{"formula": "WV3", "sg": "Fm-3m, No. 225", "case": "neutral missing vanadium atom (Va_{V}) (next to 4 V and 4 W), 32 atoms per supercell", "xc": "HSE", "density of states within about 0.4 eV of the Fermi level [states/eV per atom]": 1.001}
{"formula": "Sc6As2Te3Se", "sg": "P-1, No. 2", "case": "Te-site P (P_{Te}) (site 1 of 2), 1 of 9 replaced", "xc": "r²SCAN", "substitution energy [eV]": -0.76}
{"formula": "CdMgSe2", "sg": "P-4m2, No. 115", "case": "Se-site Bi (Bi_{Se}), 1 of 16 replaced", "xc": "r2SCAN+rVV10", "net spin moment of the cell [μB]": 1, "largest spin moment on one atom [μB]": 0.285}
{"formula": "InCaSrN", "sg": "Cmcm, No. 63", "case": "(001) slab, 4.9 Å thick", "xc": "DFT-LDA", "remark": "doubtful: it includes the strain energy of another functional's geometry", "surface energy [J/m²]": 0.80}
{"formula": "SnNi", "sg": "P63/mmc, No. 194", "case": "(10-10) slab, 13.6 Å thick", "xc": "r²SCAN", "density of states within about 0.2 eV of the Fermi level [states/eV per atom]": 0.533}
{"formula": "Ni3Pt2Fe3", "sg": "P4mm, No. 99", "case": "neutral missing Pt atom (V_{Pt}) (next to 8 Fe and 4 Ni), 32-atom cell, μi = μi(pure element)", "xc": "r2SCAN+rVV10", "remark": "doubtful: it includes the strain energy of another functional's geometry", "formation energy [eV]": 3.03}
{"formula": "InMg7", "sg": "C2/m, No. 12", "case": "neutral In self-interstitial (In_{i}), Mg-rich limit, 32-atom supercell", "xc": "MACE-MPA-0 (machine-learned potential)", "formation energy [eV]": 1.55}
{"formula": "ScPS4", "sg": "P-1, No. 2", "xc": "HSE06+D3", "electron effective mass [electron masses]": 1.01}